{"compound": "orthorhombic potassium aurate", "space_group": "Pmmm", "method": "r2SCAN", "average on-site IFC (K) [N/m]": 47, "average on-site IFC (Au) [N/m]": 466, "average on-site IFC (O) [N/m]": 204}